Computed values

(100) Fe$_2$AuAl$_3$ surface [P4/mmm], outermost layer Fe$_2$Au, subsurface 3 Al by r2SCAN → work function 4.45 eV
(112) Y$_2$Ni$_3$PdGa$_4$ surface [P-4m2], outermost layer NiGa, subsurface Y$_2$NiPdGa$_2$ by r2SCAN → work function 4.04 eV
(100) BaPtSi$_3$ surface [I4mm], outermost layer BaPtSi$_3$, subsurface BaPtSi$_3$ by r2SCAN → work function 3.55 eV
(111) Pd$_2$ZrIn surface [Fm-3m], outermost layer Pd, subsurface Zr by r2SCAN → work function 4.31 eV
(001) Ti$_8$PdZn$_3$ surface [P4/mmm], outermost layer Zn, subsurface Ti, Ti, Zn, Ti and Ti by r2SCAN → work function 3.90 eV
(111) ordered Sn$_{0.5}$Ge$_{0.5}$ surface [F-43m], outermost layer Ge, subsurface Sn by r2SCAN → work function 4.85 eV
(100) MgTaN$_2$ surface [I4$_1$/amd], outermost layer MgTaN$_2$, subsurface MgTaN$_2$ by r2SCAN → work function 2.22 eV
Yb2MgSi2 [P4/mbm], (100) surface, ending in half a plane of Mg over Si by r2SCAN → work function 3.77 eV
(10-11) Ba$_6$NiPd surface [P-31c], outermost layer half a plane of Ni, subsurface Ba by r2SCAN → work function 2.25 eV
(100) Ba$_2$IrPtZn$_6$ surface [Fm-3m], outermost layer IrPtZn$_4$, subsurface Ba$_2$Zn$_2$ by r2SCAN → work function 4.26 eV
(010) V$_5$Mo$_2$ surface [C2/m], outermost layer V$_5$Mo$_2$, subsurface V$_5$Mo$_2$ by r2SCAN → work function 4.69 eV
(001) CuAu-I-type MnIr surface, outermost layer half a plane of Mn, subsurface Ir by r2SCAN → work function 3.91 eV